Simulation summary

In<sub>3</sub>Cu<sub>2</sub>Y<sub>2</sub> (space group C2/m); DFT (r2SCAN); number of electrons in occupied 5p states per In atom: 2.4; mean energy of the filled indium 5p states measured from the Fermi level: -2.89 eV